Computed values

Q: What does rev-vdW-DF2 give for SiHCl$_3$ adsorbed on Cl-precovered (8.9 nm⁻²) Si-terminated Mo$_3$Si(110) (A = 1.35 nm²)?
A: The net Bader charge on the adsorbate is 0.01 e, the work function change on adsorption is 0.07 eV and the highest harmonic wavenumber of the adsorbate is 2233 cm-1.

Task: estimate the rev-vdW-DF2 result for C$_2$H$_5$ adsorbed on Ru(0001) with a precoverage of 5.9 CH$_3$ nm⁻² (A = 1.02 nm²).
Answer: net Bader charge on the adsorbate -0.26 e, work function change on adsorption 0.21 eV and highest harmonic wavenumber of the adsorbate 3004 cm-1

Q: What does rev-vdW-DF2 give for atomic H adsorbed on Al/Ni-terminated NiAl(110) precovered with 1.2 iPr-dad per nm² (1.64 nm² cell, iPr-dad: 1,4-diisopropyl-1,4-diazabutadiene)?
A: The net Bader charge on the adsorbate is -0.41 e, the work function change on adsorption is -0.01 eV and the highest harmonic wavenumber of the adsorbate is 1089 cm-1.

Q: What does rev-vdW-DF2 give for CH2C(O)CHC(CH)O adsorbed on Rh(100)?
A: The net Bader charge on the adsorbate is -0.95 e, the work function change on adsorption (one adsorbate per 1.16 nm²) is -0.39 eV and the highest harmonic wavenumber of the adsorbate is 3089 cm-1.

Q: What does rev-vdW-DF2 give for SiHCl$_2$(ads) on CoSi$_2$(111) (Si-term., 3.6 CO/nm² preadsorbed) (A = 1.12 nm²)?
A: The net Bader charge on the adsorbate is -0.08 e, the work function change on adsorption is 0.16 eV and the highest harmonic wavenumber of the adsorbate is 2104 cm-1.

Q: What does rev-vdW-DF2 give for Mo(acac)3 adsorbed on Mo(110) precovered with 1.1 acac per nm² (1.75 nm² cell, acac: acetylacetonate) (remark: the layer rearranges into a higher form than its reference, and a lower one may exist; the search may have missed a lower arrangement of the layer)?
A: The net Bader charge on the adsorbate is -2.87 e, the work function change on adsorption is -0.74 eV and the highest harmonic wavenumber of the adsorbate is 3099 cm-1.

Q: What does rev-vdW-DF2 give for adsorbed N$_2$ on Ir(111) (cyclopentadienyl precoverage 1.9 nm⁻²) (A = 1.61 nm²) (remark: the layer has a lower arrangement that the search missed)?
A: The net Bader charge on the adsorbate is -0.29 e, the work function change on adsorption is 0.14 eV and the highest harmonic wavenumber of the adsorbate is 2076 cm-1.

Q: What does rev-vdW-DF2 give for the SiH$_3$N(CH$_3$)$_2$ adsorbate on the NiSi(111) slab with mixed Ni–Si termination and a pre-existing adlayer of 8.6 CO units per nm² (A = 1.16 nm²) (remark: the surface itself rearranges)?
A: The net Bader charge on the adsorbate is 0.10 e, the work function change on adsorption is -0.46 eV and the highest harmonic wavenumber of the adsorbate is 3021 cm-1.